Calculations on a B interstitial defect in 3C-SiC (charge +1, no free-carrier scattering) with r2SCAN + T-matrix and Boltzmann transport (remark: this method missed its lab check on dopants that give free carriers; the defect's scattering is probably a little low; may not be converged in the phonon mesh) yield a lattice thermal conductivity at 300 K (1e17 defects/cm³) of 504 W/(m K), a lattice thermal conductivity at 300 K (1e18 defects/cm³) of 498 W/(m K), a lattice thermal conductivity at 300 K (1e19 defects/cm³) of 451 W/(m K), a lattice thermal conductivity at 300 K (1e20 defects/cm³) of 303 W/(m K) and a lattice thermal conductivity at 300 K (1e21 defects/cm³) of 158 W/(m K).